| crystal | space group | theory | result |
|---|---|---|---|
| Au2InAl | P21/m | r2SCAN | bare intraband plasma frequency ħω_p 7.06 eV; smallest principal Drude plasma energy ħω_p 5.82 eV; first (lowest) plasmon energy 12.22 eV; LSPR quality factor −ε′/ε″ (λ = 633 nm) 0.85; fraction of incident sunlight absorbed by an opaque specimen 22 %; T_vis of a 10 nm film 19 % |
| WMoCr | #156 | r2SCAN | bare intraband plasma frequency ħω_p 5.95 eV; smallest principal Drude plasma energy ħω_p 5.87 eV; first (lowest) plasmon energy 11.73 eV; fraction of incident sunlight absorbed by an opaque specimen 37 %; T_vis of a 10 nm film 13 %; hyperbolic window width 0.00 eV |